First-principles data

compound	case	method	remark	thermochemical threshold at 0 K [eV]
gas-phase dissociative ionization e⁻ + Mn(MeCp)(CO) → Mn(MeCp) + CO⁺ + 2 e⁻	-	B2GP-PLYP-D3(BJ)//ωB97X-D3(BJ)	not checked against measurements; spin-contaminated	14.36
the gas-phase dissociative electron attachment e⁻ + (CH2SiH3)2 → SiH3CH2CH2⁻ (as loosely held pieces) + SiH3	parent molecule: 1,4-disilabutane	B2GP-PLYP-D3(BJ)//ωB97X-D3(BJ)	not checked against measurements	3.00
H⁻ loss from gaseous GaH3(py) upon electron attachment to leave GaH2(py)	py: pyridine	CCSD(T)//ωB97X-D3(BJ)	not checked against measurements	2.74
gas-phase dissociative electron attachment e⁻ + MoCl2(OEt) → MoCl2⁻ + OEt	-	PBE0-D3(BJ)//ωB97X-D3(BJ)	not checked against measurements; a structure keeps a stray imaginary mode	1.35
process YI(g) + e⁻ → Y(g) + I⁺(g) + 2e⁻	-	B2GP-PLYP-D3(BJ)//ωB97X-D3(BJ)	not checked against measurements; includes a large, rough spin-orbit shift; an atom's spin-orbit lowering may be too small	14.13
GaH⁻ formation through loss of neutral PH3 in DEA to gaseous GaH(PH3)	-	ωB97M-V//ωB97X-D3(BJ)	not checked against measurements	0.13
dissociative electron ionisation of isolated FeO(OH)2 (products: FeO(OH), OH⁺, 2 e⁻)	-	CCSD(T)//ωB97X-D3(BJ)	not checked against measurements; some of this molecule's thresholds have a large triples correction; a ground state's spin is unsure	15.88
the gas-phase ion-pair formation e⁻ + HfCl4(CO) → HfCl4⁻ + CO⁺ + e⁻	-	r2SCAN-D4//ωB97X-D3(BJ)	not checked against measurements	13.00
the gas-phase dissociative ionization e⁻ + RuOF4 → RuOF3⁺ + F + 2 e⁻	-	CCSD(T)//ωB97X-D3(BJ)	not checked against measurements; some of this molecule's thresholds have a large triples correction	13.93
gas-phase dissociative electron attachment e⁻ + ZrMe3 → ZrMe2 + CH3⁻	-	CCSD(T)//ωB97X-D3(BJ)	not checked against measurements; a ground state's spin is unsure	3.17
gas-phase dissociative ionization e⁻ + NbO(OMe) → NbO + OCH3⁺ (rearranged) + 2 e⁻	-	r2SCAN-D4//ωB97X-D3(BJ)	not checked against measurements	11.52
the gas-phase dissociative electron attachment e⁻ + InMe2(iPr) → InMe(iPr)⁻ + CH3	-	ωB97M-V//ωB97X-D3(BJ)	not checked against measurements	1.42
the gas-phase dissociative electron attachment e⁻ + Mg(OH)(OMe) → Mg(OMe) + OH⁻	-	CCSD(T)//ωB97X-D3(BJ)	not checked against measurements	2.94
dissociative ionization of gaseous FeS by electron impact to form Fe⁺ + S + 2 e⁻	-	B2GP-PLYP-D3(BJ)//ωB97X-D3(BJ)	not checked against measurements; a ground state's spin is unsure	10.64
gas-phase DI process e⁻ + In(OH)2 → 2e⁻ + In(OH)⁺ + OH	-	PBE0-D3(BJ)//ωB97X-D3(BJ)	not checked against measurements	10.69
the gas-phase dissociative ionization e⁻ + NbCl5(AsH3) → NbCl5⁺ + AsH3 + 2 e⁻	-	B2GP-PLYP-D3(BJ)//ωB97X-D3(BJ)	not checked against measurements	10.74